Simulation summary

compound & space group & case & theory & remark & result \\
\hline
methylated amorphous SiO2 with 2.8 Si-CH3/nm² and 1.4 OH/nm² (model of SiOCH) & - & TiBr4 adsorbed, 1.45 nm² of surface per supercell & optB88-vdW//r2SCAN+rVV10 & not checked against measurements; one patch of a glass that a learned potential made; the slab may have a lower form & molecular E_ads, negative for exothermic adsorption -0.64 eV \\
zinc-blende Ge0.5Si0.5 & F-43m & Se incorporated on the Ge sublattice, ordered structure, charge state +1, 1 unpaired electron, free-carrier scattering neglected & r2SCAN + T-matrix and Boltzmann transport & this method missed its lab check on dopants that give free carriers; leaves out scattering by the defect's spin or reorientation; the real, disordered material conducts heat much less well & threshold defect concentration (10% decrease in lattice thermal conductivity κ_lat, 300 K) 1.5e+18 cm⁻³; threshold defect concentration (50% decrease in lattice thermal conductivity κ_lat, 300 K) 2.9e+19 cm⁻³ \\
PH2 on the Al-terminated (001) surface of θ-phase CuAl2 & - & - & rev-vdW-DF2 & - & net QTAIM charge on the adsorbate -0.84 e; ΔΦ (after minus before adsorption) at one adsorbate per 1.46 nm² -0.10 eV; largest harmonic frequency of the adsorbed species 2290 cm-1 \\
S at the Σ7 symmetric tilt GB with (321) boundary plane and [-111] rotation axis in fcc Cu & - & replacing Cu at the most open boundary site, coverage of one solute atom per 0.96 nm² & r2SCAN & this method missed its lab check & dopant or impurity segregation energy, bulk Cu substitutional site as zero (negative if trapped) -0.45 eV \\
reaction Al(EtCp)Cl2* → Al(EtCp)Cl* + Cl* on Al-terminated RuAl(100) & - & - & harmonic transition-state theory on RPBE//rev-vdW-DF2 & the saddle has no imaginary mode on a rigid slab & log10 of the rate constant of the forward reaction in s⁻¹ at 200 °C 10.8; log10 of the rate constant of the forward reaction in s⁻¹ at 300 °C 11.3; log10 of the rate constant of the forward reaction in s⁻¹ at 400 °C 11.7; log10 kb (s⁻¹ per site, unit coverages) at 300 °C 10.5; log₁₀ of the surface reaction probability per collision from the gas phase at 300 °C -0.1 \\
Ni in place of one Si atom in the top plane of the Si-terminated Mo3Si(110) surface & - & - & BEEF-vdW on rescaled rev-vdW-DF2 geometries & the same calculation in rev-vdW-DF2 missed its lab check on pure metals & energy change on replacing one Si with Ni (solid Si and ferromagnetic solid Ni reservoirs) 1.76 eV; segregation energy E_seg with respect to the same type of site at a depth of 3.2 Å (negative if this site is favoured) 0.64 eV \\
NiAl & Pm-3m & free-standing (110) slab, 0.81 nm thick,, 4-layer slab at 300 K, current in the [1-10] direction & r2SCAN & not checked against measurements & ballistic Landauer conductance per width 11.0 G₀/nm; ballistic electrical conductance divided by cross-section area 1.05 ×10¹⁵ S/m²; ballistic conductance per unit area normalised by its bulk value 1.02; ratio of electrical conductivity to that of the bulk for a common constant relaxation time 0.889 \\
breakdown of Al(CH3)3Cl already adsorbed on molybdenum (111) into Al(CH3)2Cl* and CH3* & - & - & optB88-vdW//rev-vdW-DF2 & the same calculation in rev-vdW-DF2 missed its lab check & energy barrier for the surface reaction from the adsorbed initial state 0.01 eV \\
Ir(111) with a terrace Cl density of 1.0 per nm² & - & etch step *Ir + *Cl → IrCl(g) (the Ir is an adatom, and takes Cl from the terrace), periodic surface cell, 1.02 nm² in area & rev-vdW-DF2//r2SCAN+rVV10 & not checked against measurements; its electronic state is in doubt; the saddle may be that of another motion & activation energy Ea 0.10 eV; reverse barrier from the adsorbed products 0.52 eV \\
aqueous equilibrium [Ga(H2O)6]³⁺ + C6H5O7³⁻ ⇌ [Ga(C6H5O7)(H2O)3] + 3 H2O & - & ligand, in any protonation state: citrate & LC-ωPBE-D3(BJ)/SMD//B3LYP-D4 with no outer waters & the same calculation in ωB97M-V/SMD missed its lab check; the method's mean absolute error on like measurements is 8.8 log units & binding constant expressed as log10 K at 25 °C 37.8 \\
clean Ru(0001) surface & - & C atom (in C2H5N; bonded to 2 H and N, and to Ru of the surface) of the adsorbed product of the step NMe2* → MeN=CH2* + H* (earlier: NMe2 is adsorbed alone), θ = 0.99 nm⁻² & PBEsol ΔSCF on r2SCAN+rVV10 geometries & its lab check passed, but had no case like this; the product may have lower forms & C 1s BE (vs. EF, one-point calibration to experiment) 283.94 eV \\
B4 ZnO & - & Cu incorporated on the Zn sublattice, charge +1, spin 1, about C1 symmetry, nucleus: O with 1 Cu at 1.91 Å and 3 Zn at 1.99 to 2.02 Å, 1.91 Å from the atom with the most spin & PBEsol on HSE06 geometries & - & ¹⁷O isotropic hyperfine coupling constant -3.96 MHz; ¹⁷O axial hyperfine parameter b with A∥ = a + 2b 4.82 MHz; site spin magnetisation (Voronoi-cell integration) 0.119 electrons \\
WBe12 & I4/mmm & after r2SCAN structural relaxation & r2SCAN + Boltzmann transport with a constant relaxation time & this method missed its lab check on Hall coefficients for a constant mean free path; a component's sign depends on the scattering that is assumed & low-field ordinary Hall constant at 295 K for a field applied along the a direction (positive if hole-like) 3.10 ×10⁻¹⁰ m³/C; low-field ordinary Hall coefficient RH at 295 K for B ∥ c 11.0 ×10⁻¹⁰ m³/C; direction-averaged ordinary low-field Hall coefficient RH at 295 K (negative for electrons) 5.72 ×10⁻¹⁰ m³/C \\
c-In2O3 & - & complex formed by a missing O atom and a missing O atom, total magnetic moment 1 μB for q = +3 and 0 μB for q = +2, metastable configuration at q = +3 & r2SCAN & one charge is never the lowest (negative U); the pair isn't bound at some charges; from an extrapolated curve; such barriers missed their lab check, and real ones can be far lower & classical barrier for electron capture at charge state +3 (configuration-coordinate diagram) 0.20 eV \\
an adatom of Hf on free-standing monolayer 1T-SnS2 & - & - & r2SCAN+rVV10 & the carrier is lower when delocalised; such values missed their lab check & transition level ε(-1/-2) measured from the VBM 2.13 eV; transition level ε(-1/-2) measured down from the CBM -0.18 eV; ε(-1/-2) vs. vacuum -4.98 eV \\
InGaZnO4 & P2/m & P incorporated on the O sublattice, Ga and Zn ordered in rows, charge +1, on the O site with 2 Ga at 1.90 Å and 2 Zn at 1.99 to 2.34 Å, atom: P with 1 O at 1.71 Å, 1 Zn at 2.15 Å and 2 Ga at 2.28 Å, part of the defect & r2SCAN ΔSCF & such values missed their lab check, which had only other elements & P 2p core-level shift with respect to P_O in the -1 charge state 2.93 eV; initial-state P 2p binding-energy shift with respect to the P_O defect with charge -1 2.56 eV; final-state relaxation contribution to the P 2p BE shift (reference: P on the O sublattice at charge -1) 0.37 eV \\